{"compound": "near-interface Si_Al in an a-Al2O3/a-InGa3Zn2O8 stack", "system": "at a depth of 1.2 Å in amorphous Al2O3 from interface 2, 4-fold coordinated by O", "method": "TASK", "remark": "one site in one model; shallow levels aren't counted", "stable charge state q for any EF in the a-InGa3Zn2O8 gap [e]": 1}
{"compound": "the aqueous cleavage of the B-O bond of BF2-OSi(OH)3 (a cluster model of borosilicate glass) by two HF", "system": "3 further explicit waters, etchant at 1 mol/L, its parts already together, associative path", "method": "ωB97M-V/C-PCM//B3LYP-D4", "remark": "this method missed its lab check; the change with temperature is unreliable; rough, as its top isn't a saddle", "log10(k_Eyring/s⁻¹) per bond at 80 °C with 1 mol/L pre-associated etchant": 1.0}
{"compound": "gaseous ZnMe2(NHMe2)", "system": "name: (dimethylamine)dimethylzinc", "method": "G0W0@ωB97X-D3(BJ)//ωB97X-D3(BJ)", "remark": "not checked against measurements", "binding energy of occupied level 14, counted from the highest, with levels of like energy grouped [eV]": 21.7, "binding energy of occupied level 15, counted from the highest, with levels of like energy grouped [eV]": 23.6, "binding energy of occupied level 16, counted from the highest, with levels of like energy grouped [eV]": 29.1}
{"compound": "monoclinic HfO2", "space_group": "P21/c", "system": "Lu on Hf's site next to a vacancy of O, charge 0, spin 1/2, on the O site with 3 Hf at a mean 2.08 Å, about C1 symmetry, nucleus: Hf with 6 O at 2.04 to 2.23 Å, 3.44 Å from the atom with the most spin", "method": "r2SCAN on HSE06 geometries", "remark": "hardly checked against measurements for such a metal; the orbital term is left out, and may be large; the isotropic part lacks core polarization", "isotropic component of the ¹⁷⁷Hf hyperfine tensor [MHz]": 82.1, "¹⁷⁷Hf anisotropic hyperfine parameter b (A∥ = a + 2b) [MHz]": 9.54}
{"compound": "adsorbate-free Ta(110) surface", "system": "ordered monolayer of the amine C6H7N (R-NH2 → RNH2*, R = phenyl), grafting density 3.72 molecules/nm², 2 per simulation cell", "method": "rev-vdW-DF2", "remark": "not checked against measurements", "work function of the bare surface [eV]": 5.02}
{"compound": "SiH3CH3* → SiH2CH3* + H* step on CoSi2(111) with Si termination and 4.0 Cp per nm² preadsorbed", "system": "slab cell with a surface area of 1.49 nm²", "method": "harmonic transition-state theory on rev-vdW-DF2", "remark": "this method missed its lab check on clean surfaces' barriers; the layer has a lower arrangement that the search missed; the barrier may be too high, as the path starts above the reactants' lowest state; the saddle is mainly another motion than the bond's breaking", "log10(k1/s⁻¹), forward step, T = 200 °C": -2.1, "log10(k1/s⁻¹), forward step, T = 300 °C": 0.2, "log10(k1/s⁻¹), forward step, T = 400 °C": 1.8, "log10 of the reactive sticking coefficient at 300 °C, neglecting site blocking by the layer": -12.3}
{"compound": "hexagonal MoSi2(10-11), Si-terminated, with one Si at 0.6 Å depth replaced by Sn", "method": "rev-vdW-DF2", "remark": "this method missed its lab check on pure metals", "formation energy of substitutional Sn on the Si site (relative to bulk solid α-Sn and Si) [eV]": -0.13, "segregation energy E_seg with respect to the same type of site at a depth of 4.5 Å (negative if this site is favoured) [eV]": -2.10}
{"compound": "rutile TiO2", "system": "Au_Ti, μ_tot(q = -2) = 1 μB, μ_tot(q = -3) = 0 μB, q = -2 in a metastable atomic configuration", "method": "HISS", "remark": "depends on the cell's size; a lower state was found; such values missed their lab check", "vertical luminescence energy for conduction-band electron capture, initial defect charge -2 [eV]": 0.08, "vertical absorption energy for exciting an electron from the defect at charge -3 to the conduction band [eV]": 1.74}
{"compound": "wurtzite GaN", "system": "Be_Ga-Zn_Ga pair, overall spin moment 1 μB when the defect charge is +1, 0 μB when it is 0", "method": "DD-r2SCAN", "remark": "one charge is never the lowest (negative U); such values missed their lab check", "accepting-mode phonon energy ħΩ for charge state +1, along the +1/0 configuration coordinate [meV]": 52, "E(q = 0, Req of q = +1) − E(q = 0, Req of q = 0) [eV]": 1.17, "Huang–Rhys factor S for relaxation in charge state 0 from the geometry of charge state +1": 25, "accepting-mode phonon energy ħΩ for charge state 0, along the +1/0 configuration coordinate [meV]": 44, "full width at half maximum of the emission band at 0 K for electron capture at charge +1 [eV]": 0.58}
{"compound": "F–Si(100)(2×1) with one Si–F bond per dimer atom", "system": "C atom (bonded to 3 H and Al; C-Al 1.95 Å) of intact adsorbed AlMe3, surface concentration Γ = 0.85 nm⁻²", "method": "HSE06 ΔSCF on r2SCAN+rVV10 geometries", "remark": "not checked against measurements; at best metastable, as a reacted form is lower", "C 1s core-level shift with respect to C bound to 3 H and Al in gaseous TMA [eV]": -1.02}
{"compound": "an extra Mo atom in amorphous ZrO2", "system": "Fermi level at mid-gap", "method": "PBEsol on r2SCAN geometries", "remark": "not checked against measurements; a learned potential made the glass", "ground-state charge state [e]": 4}
{"compound": "hafnon (HfSiO4)", "system": "Cu_Hf, charge +1, spin 2, about C1 symmetry, nucleus: O with 1 Si at 1.62 Å, 1 Cu at 2.06 Å and 1 Hf at 2.17 Å, 2.06 Å from the atom with the most spin", "method": "HSE06", "remark": "a lower, rearranged state exists", "net p-electron spin within the atom's projector augmented-wave sphere [electrons]": 0.150}
{"compound": "neutral Si–Ge bond hydrolysis in Si(GeH3)(OH)2–GeH3 (SiGe cluster model) in water", "system": "no further explicit waters, etchant at 1 mol/L, an alternative to the lowest path found, direct path with no adduct", "method": "ωB97M-V/SMD//B3LYP-D4", "remark": "this method missed its lab check; ωB97M-V's barriers for Ge and SiGe are far above those from measured etch rates", "ΔG‡ at 25 °C (maximum rise in G from the reactants or any prior minimum) [kJ/mol]": 126.4}
{"compound": "AlAs", "space_group": "F-43m, No. 216", "system": "stretched along [111] with all other stress components relaxed to a constant 2 GPa hydrostatic tension, stress and strain in excess of their hydrostatic values", "method": "r2SCAN", "transverse strain perpendicular to the loading direction and to [1-10] at 15% tensile strain [%]": -1.3, "transverse strain perpendicular to the loading direction and to [1-10] at 17.5% tensile strain [%]": -1.3}
{"compound": "RhAl", "space_group": "Pm-3m, No. 221", "system": "Cr_Al, element-rich limits at μi = μi(pure element) or where a vacancy formation energy reaches zero, other compounds neglected", "method": "optB86b-vdW on r2SCAN geometries", "remark": "not checked against measurements", "solution energy of Cr under Rh-rich conditions, relative to bulk Cr [eV]": 0.07, "solution energy of Cr under Al-rich conditions, relative to bulk Cr [eV]": 1.80}
{"compound": "amorphous In-Zn oxide (In:Zn = 1:5)", "system": "H atom (neighbours Zn at 1.61 Å (which has 3 O), Zn at 1.66 Å (3 O); nearest O at 2.27 and 2.67 Å) at interstitial H (charge -1; as H on metal; nearest metals Zn at 1.6 Å, Zn at 1.7 Å, Zn at 2.4 Å, Zn at 2.5 Å and In at 3.1 Å)", "method": "HSE06 on r2SCAN geometries", "remark": "such values missed their lab check, which had only other elements; a learned potential made the glass; usually not the lowest form at this charge", "²H QCC (C_Q) [MHz]": 0.074, "η (EFG)": 0.49}
{"compound": "MgAl2O4 spinel", "space_group": "Fd-3m", "system": "interstitial Si", "method": "HSE06", "remark": "a lower state may be missing; the host's gap may be too narrow; this method missed its lab check", "(2+/0) thermodynamic transition level above the valence band edge [eV]": 5.35, "(2+/0) thermodynamic transition level below the conduction band edge [eV]": 1.84, "(0/-) thermodynamic transition level above the valence band edge [eV]": 5.94, "(0/-) thermodynamic transition level below the conduction band edge [eV]": 1.24, "(-/2-) thermodynamic transition level above the valence band edge [eV]": 6.27, "(-/2-) thermodynamic transition level below the conduction band edge [eV]": 0.92}
{"compound": "surface dissociation step AlF2* + * → AlF* + F* on Al/Ru-terminated RuAl(110)", "method": "rev-vdW-DF2", "remark": "this method missed its lab check", "activation barrier relative to the adsorbed reactant [eV]": 0.45}
{"compound": "hydroxylated hexagonal La2O3(0001), with 10.0 OH per nm²", "system": "band of the O-H stretch of OH bonded to three La (the higher in wavenumber of 2 such; 3 modes per cell) at the reacting site before the step O-H* + MoO2Cl2 → O-MoO2Cl* + HCl, 1.2 nm² cell", "method": "PBEsol", "remark": "such values missed their lab check in r2SCAN+rVV10; one of several forms of this termination", "intensity-weighted average harmonic wavenumber [1/cm]": 3719}
{"compound": "GaSb", "space_group": "F-43m, No. 216", "system": "Ge_Sb substitutional defect at a 90° Shockley partial with Ga core, Burgers vector 1/6⟨112⟩, line along ⟨110⟩, glide plane (111), core structure: glide set, with the double-period reconstruction, one defect per 17.3 Å of line", "method": "HSE06 on r2SCAN geometries", "remark": "the same calculation in r2SCAN missed its lab check in Si; includes the potential of a charged line, which depends on the cell; an electronic state is unsure", "defect–dislocation interaction energy, attraction counted as positive, Fermi energy 0.1 eV above the valence band edge [eV]": -0.18, "defect–dislocation interaction energy, attraction counted as positive, Fermi energy 0.68 eV above the valence band edge [eV]": -0.18}
{"compound": "reaction of MoOCl3 with SiH2Cl2 to form MoO(SiHCl2)Cl2 and HCl in the gas phase", "method": "CCSD(T)//ωB97X-D3(BJ)", "remark": "not checked against measurements", "heat of reaction ΔH at 298 K [kJ/mol]": 54.4}
{"compound": "O vacancy with 2 N in place of 2 O beside it near the interface of HfO2 on Si(001)", "system": "0.3 Å into amorphous HfO2 from interface 1, the upper Si(001) face against HfO2", "method": "HSE06", "remark": "one site in one model; a metastable level; includes a wider rearrangement of the stack; its rebonding leaves an atom further out short of a bond; this method missed its lab check", "energy of the -1/-2 charge transition level above the valence-band maximum of silicon [eV]": 0.89}
{"compound": "4H-SiC", "system": "Mg_Si-P_C pair, 4H polytype, charge +1, nearly C3v symmetry, local vibrational mode: the 2nd highest of 3, mostly of atoms other than the defect's Mg, in a phonon gap", "method": "r2SCAN", "remark": "the ground state's spin is unsure", "fraction of the mode's kinetic energy on a C atom 2.48 Å from the defect's Mg atom": 0.46, "fraction of the mode's kinetic energy on a C atom 2.04 Å from the defect's Mg atom": 0.14, "fractional contribution of a nearby silicon atom to the kinetic energy of the mode (greater of 2 such contributions)": 0.06, "fraction of the mode's kinetic energy on a C atom 2.08 Å from the defect's Mg atom": 0.04, "fraction of the mode's kinetic energy on a C atom 2.10 Å from the defect's Mg atom": 0.03, "modal KE fraction (nearby Si, lower value of 2)": 0.03}
{"compound": "Ge dangling bond (backed by two Si and one Ge) with P in place of the Ge near the interface of SiO2 on relaxed Si0.5Ge0.5(001)", "system": "z = 0.5 Å into Si0.5Ge0.5, with z = 0 at interface 2", "method": "r2SCAN", "remark": "one site in one model; not checked against measurements", "passivation reaction energy (negative if exothermic) exchanging atoms with black P and Ge (Fermi level at mid-gap of Si0.5Ge0.5) [eV]": -0.99}
{"compound": "adsorbate-free Ag(111) surface", "system": "ordered monolayer of the alcohol C8H18O (R-OH → RO* + ½ H2, R = octyl), grafting density 3.97 molecules/nm², 2 per simulation cell", "method": "r2SCAN+rVV10 on rev-vdW-DF2 geometries", "remark": "this kind of calculation missed its lab check; such changes were mostly too negative", "change in work function after coating (Δφ) [eV]": -0.72}
{"compound": "InGaZnO4", "space_group": "P2/m", "system": "Zn on Ga's site next to a vacancy of Ga, with its cations ordered, net spin 4 μB at charge +2 and 3 μB at charge +1", "method": "r2SCAN", "remark": "the same atoms are lower as another defect; one charge would lose its carrier to a band; depends on the cell's size", "mass-weighted atomic displacement between the relaxed +2 and +1 charge states [amu^½ Å]": 2.37, "max. atomic displacement, +2/+1 [Å]": 0.38}
{"compound": "Al7BN8", "space_group": "Cm, No. 8", "system": "Gd_Al, chemically ordered alloy, 4b site, 4 N neighbors, mean bond length 1.90 Å", "method": "DD-RSH-CAM", "remark": "the carriers may be the host's own; a charge may not be stable; 4f levels left out", "(-/2-) thermodynamic transition level above the valence band edge [eV]": 5.27, "(-/2-) thermodynamic transition level below the conduction band edge [eV]": 0.62}
{"compound": "amorphous In-Ga mixed oxide with a molar In-to-Ga ratio of 2:1", "system": "Ga atom (bonded to 4 O; 3.02 Å from the defect) at interstitial H (charge -1; as H on metal; nearest metals In at 1.8 Å, In at 1.8 Å, Ga at 3.0 Å, Ga at 3.1 Å and In at 3.3 Å)", "method": "LAK on r2SCAN geometries", "remark": "such values missed their lab check; a learned potential made the glass; usually not the lowest form at this charge", "⁷¹Ga quadrupolar coupling constant C_Q [MHz]": -14.1}
{"compound": "α-cristobalite SiO2(101) with a single-silanol surface concentration of 4.9 × 10¹⁴ cm⁻²", "system": "reaction O-AlMeCl* + H2O → O-AlMe(OH)* + HCl (co-reactant's ligand exchange; following O-H* + AlMe2Cl → O-AlMeCl* + CH4; the grafted Al is bonded to one O and one OH of the surface), A_cell = 1.63 nm²", "method": "r2SCAN+rVV10", "remark": "this method missed its lab check on barriers; a higher saddle may lie on the way", "reaction barrier with respect to the adsorbed initial state [eV]": 1.29, "energy of the transition state with respect to the infinitely separated reactants [eV]": 0.14, "Eb,rev from an intermediate state [eV]": 0.36}
{"compound": "MnCl2(10-14) facet", "system": "reaction Mn(THF)2* + 2 Cl* → Mn vacancy + MnCl2(THF)2(g) at a top Mn atom (originally bonded to 5 Cl), 1.58 nm² slab cell", "method": "ωB97M-V//r2SCAN+rVV10", "remark": "not checked against measurements; a state may be metastable", "etch product desorption energy [eV]": 2.76}
{"compound": "amorphous In-Zn oxide (In:Zn = 1:1)", "system": "Zn atom (bonded to 4 O; to 5 O without the defect; 3.81 Å from the defect) at interstitial H (charge +1; as a hydroxyl; nearest metals Zn at 2.2 Å, In at 2.6 Å, In at 2.7 Å, In at 2.7 Å and In at 2.9 Å)", "method": "r2SCAN", "remark": "such values missed their lab check; a learned potential made the glass", "QCC C_Q for Zn-67 [MHz]": 19.1, "η (EFG)": 0.89}
{"compound": "gaseous WF3Cl", "system": "name: chlorotrifluorotungsten", "method": "binary-encounter-Bethe (BEB) theory on G0W0 levels//ωB97X-D3(BJ)", "remark": "not checked against measurements; a ground state's spin is unsure", "total ionisation cross section σ_ion for 10 eV electrons [Å²]": 0.120, "total ionisation cross section σ_ion for 12 eV electrons [Å²]": 0.403, "total ionisation cross section σ_ion for 15 eV electrons [Å²]": 1.07, "total ionisation cross section σ_ion for 20 eV electrons [Å²]": 3.11, "total ionisation cross section σ_ion for 30 eV electrons [Å²]": 6.55, "total ionisation cross section σ_ion for 50 eV electrons [Å²]": 9.74}